When Ca2Zn3Al6 (P-62m) is calculated with r2SCAN, the shear modulus is 44.9 GPa, the Young's modulus is 110 GPa, the Poisson ratio is 0.22, the density is 3.37 g/cm³, the hydrostatic bulk modulus is 65.9 GPa and the universal anisotropy index is 0.14.
We ran r²SCAN+rVV10 on C8H18Cl2Cu2S2 (P21/c) and found that its shear modulus is 11.2 GPa, its Young's modulus is 29.6 GPa, its Poisson ratio is 0.32, its density is 2.09 g/cm³, its hydrostatic bulk modulus is 27.4 GPa and its universal anisotropy index is 1.5.
We ran r²SCAN+rVV10 on Ag2ScAlTe4 (I-4) and found that its shear modulus is 10.0 GPa, its Young's modulus is 28.0 GPa, its Poisson ratio is 0.40, its density is 5.20 g/cm³, its hydrostatic bulk modulus is 46.8 GPa and its universal anisotropy index is 0.61.
When Sr3Ni2Sn4 (C2/m) is calculated with r2SCAN, the shear modulus is 26.2 GPa, the Young's modulus is 67.0 GPa, the Poisson ratio is 0.28, the density is 5.96 g/cm³, the hydrostatic bulk modulus is 49.0 GPa and the universal anisotropy index is 0.61.
We ran r2SCAN on In3Si23 (Pm-3n) and found that its shear modulus is 52.0 GPa, its Young's modulus is 130 GPa, its Poisson ratio is 0.25, its density is 3.11 g/cm³, its hydrostatic bulk modulus is 87.1 GPa and its universal anisotropy index is 0.03.
When CoCO3 (Cmcm) is calculated with r²SCAN+U, the shear modulus is 43.6 GPa, the Young's modulus is 117 GPa, the Poisson ratio is 0.34, the density is 4.04 g/cm³, the hydrostatic bulk modulus is 116 GPa and the universal anisotropy index is 2.2. When CoCO3 (R-3c) is measured, the density is 4.13 g/cm³ (288 to 298 K) and the bulk modulus is 125 GPa.
We ran r2SCAN on Ba5Pd2Sn (I4/mcm) and found that its shear modulus is 10.2 GPa, its Young's modulus is 27.0 GPa, its Poisson ratio is 0.32, its density is 5.58 g/cm³, its hydrostatic bulk modulus is 24.9 GPa and its universal anisotropy index is 0.38.
We ran r2SCAN on Y4Rh3 (I-43d) and found that its shear modulus is 23.3 GPa, its Young's modulus is 64.0 GPa, its Poisson ratio is 0.38, its density is 7.01 g/cm³, its hydrostatic bulk modulus is 86.8 GPa and its universal anisotropy index is 1.2.